Computed values

When a Sn_Si center in α-quartz SiO2 is calculated with r²SCAN, the nearest-neighbour Sn–O distance, charge state -2 is 2.08 Å and the tin displacement from the lattice site in the -2 charge state is 0.60 Å.
We ran r²SCAN on a Sn_Hf center in tetragonal HfO2 (remark: this charge state isn't settled) and found that its nearest-neighbour Sn–O distance, charge state +2 is 2.01 Å and its tin displacement from the lattice site in the +2 charge state is 0.05 Å.
When Sn on Dy's site in Dy2O3 in Ia-3 (on the 8a site with 6 O neighbours at a mean 2.28 Å) is calculated with HSE06, the nearest-neighbour Sn–O distance, charge state +1 is 2.10 Å, the tin displacement from the lattice site in the +1 charge state is 0.00 Å, the nearest-neighbour Sn–O distance, charge state -1 is 2.41 Å and the tin displacement from the lattice site in the -1 charge state is 0.03 Å.
When a Sn_Ti center in cubic SrTiO3 is calculated with DD-RSH-CAM (remark: this charge state isn't settled), the nearest-neighbour Sn–O distance, charge state +2 is 1.93 Å, the tin displacement from the lattice site in the +2 charge state is 0.21 Å, the nearest-neighbour Sn–O distance, charge state 0 is 2.02 Å and the tin displacement from the lattice site in the 0 charge state is 0.00 Å.
We ran DD-RSH-CAM on a Sn_Ti center in tetragonal BaTiO3 (remark: the perfect host is probably unstable at 0 K; this charge state isn't settled) and found that its nearest-neighbour Sn–O distance, charge state +1 is 2.03 Å, its tin displacement from the lattice site in the +1 charge state is 0.11 Å, its nearest-neighbour Sn–O distance, charge state 0 is 2.03 Å and its tin displacement from the lattice site in the 0 charge state is 0.11 Å.
When a Sn_Zr center in polar orthorhombic ZrO2 is calculated with r²SCAN, the nearest-neighbour Sn–O distance, charge state 0 is 2.03 Å and the tin displacement from the lattice site in the 0 charge state is 0.07 Å.